Computed values

Ba$_{2}$PdZn (space group R3m) by r2SCAN+rVV10 => partial DOS of Ba 5d states at E$_{F}$ per eV and Ba atom 0.72, partial DOS of Pd 4d states at E$_{F}$ per eV and Pd atom 0.12, partial DOS of Zn 3d states at E$_{F}$ per eV and Zn atom 0.005
TaNi$_{7}$Pt$_{4}$ (space group P-1) by r²SCAN => magnitude of the spin contribution to the platinum magnetic moment in the presence of SOC 0.19 μB, total spin magnetization with SOC 4.47 μB per formula unit